{"compound": "low-k organosilicate glass (SiCOH) with a 2:3 CH3:Si ratio (Si27C18O45H54 supercell)", "system": "reaction Si-CH3 + NH3 → Si-NH2 + CH4 of one molecule with one Si-CH3 bond, at one 1.83 Å bond picked as typical, with the attacked Si bonded to 3 O and 1 C, and the leaving C to 3 H and 1 Si at angles of 108°, 111° and 113° to the bond", "method": "PBE0-D3(BJ) on r²SCAN+rVV10 geometries", "remark": "the glass is a bond-switching model", "calculated gap of the cell at Γ (before the molecule comes) [eV]": 7.97, "calculated gap of the cell at Γ (with the molecule beside it, before it reacts) [eV]": 6.86, "calculated gap of the cell at Γ (at the transition state) [eV]": 6.74, "calculated gap of the cell at Γ (in the product) [eV]": 7.10}
{"compound": "SiC (polytype 3C, space group F-43m, dopant P, C-site dopant occupancy 3.7%, concentration 1.8×10²¹ cm⁻³)", "system": "periodic array of neutral dopants, at the undoped r2SCAN lattice, site symmetry -43m", "method": "r²SCAN", "remark": "not checked against measurements", "mean nearest-neighbor distance of P [Å]": 2.127, "displacement of P from the lattice site [Å]": 0.00, "mean nearest-neighbor distance of the replaced atom in the undoped host [Å]": 1.887}
{"compound": "reaction Mo((CH3)3CN)2Cl2(g) + 2 SiH(CH3)3(g) → Mo(s) + 2 SiCl(CH3)3(g) + 2 CH3C(CH2)CH3(g) + 2 H2(g) + N2(g)", "method": "ωB97M-V with measured sublimation enthalpies", "remark": "this method missed its lab check", "reaction enthalpy at 298 K [eV]": -1.32}
{"compound": "reaction Rh(Me-amd)* + H* → Rh* + HMe-amd* on Si-terminated MnP-type RhSi(011) (axes b < a < c)", "system": "HMe-amd: N,N'-dimethylacetamidine, Me-amd: N,N'-dimethylacetamidinate", "method": "rev-vdW-DF2", "remark": "the saddle is only one stage's, and another may be higher; DFT didn't follow the whole path", "Rh-N distance in the transition state (breaking bond) [Å]": 2.18, "N-H distance in the transition state (forming bond) [Å]": 1.50, "magnitude of the transition state's imaginary frequency (rigid slab) [cm-1]": 724, "net Bader charge on the adsorbate in the transition state [e]": -0.76, "zero-point correction to the forward barrier [eV]": -0.06}
{"compound": "cubic indium(III) oxide", "system": "Ag-on-In substitution, charge +2, on the In site with 6 O at 2.18 Å", "method": "r²SCAN", "remark": "such values missed their lab check, which had only other elements", "initial-state In 3d binding-energy shift from the perfect crystal (mean over 6 atoms 3.4 Å from the defect's centre) [eV]": 0.75, "initial-state In 3d binding-energy shift from the perfect crystal (mean over 3 atoms 3.9 Å from the defect's centre) [eV]": 0.71}
{"compound": "gas-phase dissociation Ru(EtCp)(CO)2⁺ (rearranged) → Ru(EtCp)(CO)⁺ + CO", "method": "ωB97M-V//ωB97X-D3(BJ)", "remark": "not checked against measurements; far from the other functionals", "dissociation energy at 0 K [eV]": 1.79}
{"compound": "bare AlN(10-10)", "system": "band of the rock of CH3 bonded to N (mixed with the umbrella of CH3 bonded to Si; the highest in wavenumber of 4 such; one mode per cell) at the reacting site after the step SiMe3(NMe2) → SiMe3* + NMe2*, 0.9 nm² cell", "method": "rev-vdW-DF2", "remark": "the product may have lower forms", "harmonic wavenumber [cm-1]": 1225}
{"compound": "gas-phase dissociative ionization e⁻ + AlCl2(OSiMe3) → AlCl2 + OSiMe3⁺ (rearranged) + 2 e⁻", "method": "PBE0-D3(BJ)//ωB97X-D3(BJ)", "remark": "not checked against measurements", "thermochemical threshold energy at 0 K [eV]": 11.48}
{"compound": "gas-phase dissociative electron attachment e⁻ + AlCl(NEt2) → AlCl⁻ + NEt2", "method": "B2GP-PLYP-D3(BJ)//ωB97X-D3(BJ)", "remark": "not checked against measurements", "thermochemical threshold energy at 0 K [eV]": 1.82}
{"compound": "rock-salt GaN co-doped with 8.33 at.% Ca and 8.33 at.% Ti (cation basis)", "system": "stress-free, one quasi-random Ga40Ca4Ti4N48 cell", "method": "HSE06 on r²SCAN+rVV10 geometries", "remark": "the same calculation in r2SCAN+rVV10 missed its lab check", "energy relative to the wurtzite phase [meV per formula unit]": 682.9}
{"compound": "H transfer from adsorbed CNH to the Ni/Si-terminated NiSi(010) surface (unit cell with b < a < c) to give CN* and H*", "method": "r²SCAN+rVV10//rev-vdW-DF2", "remark": "not checked against measurements", "reaction energy (each species adsorbed separately) [eV]": -0.23}
{"compound": "hydroxylated α-Al2O3(0001), with 15.3 bridging OH per nm²", "system": "band of the O-H stretch of hydrogen-bonded OH bonded to two Al and Hf (the lower in wavenumber of 2 such; one mode per cell) at the reacting site after the step O-HfCl3* + H2O → O-HfCl2(OH)* + HCl (earlier: HfCl4 binds at O-H and loses Cl as HCl), 1.4 nm² cell", "method": "r²SCAN+rVV10", "remark": "such values missed their lab check in r2SCAN+rVV10; the product may have lower forms", "harmonic wavenumber [cm-1]": 3379, "harmonic wavenumber with D in place of H [cm-1]": 2461}
{"compound": "N on O's site in amorphous In-Ga oxide (In:Ga = 1:2)", "system": "mean over sites", "method": "DD-PBE0", "remark": "a learned potential made the glass; not checked against measurements, and a related check on crystals missed; a single hole may be bound too weakly", "effective correlation energy U [eV]": -0.15}
{"compound": "clean (110) surface of tungsten", "system": "Si atom (in C2H6Si; bonded to 2 C, and to 3 W of the surface) of the adsorbed product of the step SiMe3* → SiMe2* + Me* (earlier: SiMe3(NMe2) dissociates at its bond to NMe2), coverage 0.88 per nm²", "method": "r²SCAN ΔSCF on r²SCAN+rVV10 geometries", "remark": "not checked against measurements; the product may have lower forms", "core-level Si 2p3/2 binding-energy shift (relative to Si bonded to N and 3 C in gaseous SiMe3(NMe2), after adding the adsorbate-free surface's work function) [eV]": -1.61, "initial-state part of the Si 2p3/2 shift (relative to Si bonded to N and 3 C in gaseous SiMe3(NMe2), after adding the adsorbate-free surface's work function) [eV]": 1.65, "final-state (screening) part of the Si 2p3/2 shift (relative to Si bonded to N and 3 C in gaseous SiMe3(NMe2), after adding the adsorbate-free surface's work function) [eV]": -3.26}
{"compound": "gaseous Nb(OEt)4⁺", "system": "singlet, cation of: tetraethoxoniobium", "method": "ωB97X-D3(BJ)", "zero-point energy [eV]": 7.720}
{"compound": "anatase polymorph of TiO2", "system": "(100) film at 0% biaxial strain, space group I41/amd", "method": "PBEsol", "remark": "not checked against measurements", "strain energy relative to the stress-free cell [meV per formula unit]": 0.0, "mean in-plane stress (positive if tensile) [GPa]": 0.0}
{"compound": "a-Al2O3/a-InGaZn4O7 stack", "system": "C on O's site with added H (charge 0; spin moment 1 μB; 1.4 Å into the amorphous InGaZn4O7 from the interface; nearest its centre are C at 1.5 Å, H at 1.5 Å and O at 1.7 Å) in a stack", "method": "PBEsol on HSE06 geometries", "remark": "atoms' shifts narrowly missed their lab check; one small model of the interface; includes a wider rearrangement of the stack; a lower structure may be missing", "initial-state O 1s binding-energy shift caused by the defect (one atom 3.4 Å from the defect's centre) [eV]": -0.03, "initial-state O 1s binding-energy shift caused by the defect (one atom 4.0 Å from the defect's centre) [eV]": -0.80, "initial-state Zn 2p binding-energy shift caused by the defect (one atom 4.1 Å from the defect's centre) [eV]": 0.18, "initial-state O 1s binding-energy shift caused by the defect (one atom 4.3 Å from the defect's centre) [eV]": 0.38, "initial-state O 1s binding-energy shift caused by the defect (one atom 4.4 Å from the defect's centre) [eV]": 0.43}
{"compound": "Re adatom on free-standing 1H-MoS2 monolayer with a Mo monovacancy", "method": "r²SCAN+rVV10", "remark": "this method missed its lab check; a second code binds it more weakly", "binding energy (at its deepest site, against the free atom, positive if bound) [eV]": 13.48}
{"compound": "the reaction Ru(CH3C(CH)C(CH2)CH3)* → Ru* + CH3C(CH)C(CH2)CH3* on Ru(10-15)", "method": "optB88-vdW//rev-vdW-DF2", "remark": "this method puts whole depositions too far uphill", "reaction energy (each species adsorbed separately) [eV]": 0.23}
{"compound": "amorphous SrTiO3", "system": "reaction Sr-O + H2O → Sr-OH + H-O of one molecule with one Sr-O bond, at one 2.41 Å bond picked for a low product, with the attacked Sr bonded to 7 O, and the leaving O to 1 Ti and 3 Sr at angles of 98°, 112° and 116° to the bond", "method": "PBE0-D3(BJ) on r²SCAN+rVV10 geometries", "remark": "the same calculation in r2SCAN+rVV10 missed its lab check on reaction energies; a learned potential made the glass; other bonds change too; the search is unsure in glasses with a metal; the attacked bond doesn't fully break", "reaction energy (from the free gas and the empty glass, negative if favourable) [eV]": -1.26}
{"compound": "bare copper(111)", "system": "reaction HfCp(NMe2)3 → C11H22HfN3* + H* (by C-H scission; HfCp(NMe2)3 = (cyclopentadienyl)tris(dimethylamido)hafnium) at a full inhibitor layer of benzenethiol (bound by PhSH → C6H5S* + ½ H2; 5.4 per nm²), less one molecule per cell,, 1.48 nm² cell, gas at 10 Pa", "method": "transition-state theory on r²SCAN+rVV10", "remark": "not checked against measurements; a higher saddle may lie on the way; a product has no bond to the surface, and might desorb; a surface atom is drawn up, over an unknown barrier; an unconfirmed saddle; with estimated vibrations", "log10 of the reverse rate constant in s⁻¹ (250 °C)": -3.0}
{"compound": "aqueous oxidation of the Si-Si bond of SiH2-SiH2 in the ring SiH2(SiH2)3 (a cluster model of amorphous silicon) by HO2⁻", "system": "3 further explicit waters, etchant at 1 mol/L, multistep oxidation", "method": "B3LYP-D4/C-PCM", "remark": "this method missed its lab check", "Gibbs energy rise at 25 °C (between the two points that set ωB97M-V's barrier) [kJ/mol]": 25.4}
{"compound": "tetragonal Ru2Al3", "space_group": "I4/mmm, no. 139", "system": "Ru–Al vacancy pair", "method": "r²SCAN + transition-state theory with r²SCAN vibrations", "remark": "this method missed its lab check on diffusion in compounds; uses lower magnetic states in which it wasn't relaxed", "log10 of the defect's own diffusion coefficient in cm²/s at 300 °C (in the basal plane)": -17.9}
{"compound": "electron-induced dipolar dissociation (DD) of an isolated TiCl molecule into Ti⁺ and Cl⁻", "method": "ωB97M-V//ωB97X-D3(BJ)", "remark": "not checked against measurements; unsure, as CCSD(T) disagrees", "thermochemical threshold energy at 0 K [eV]": 7.35}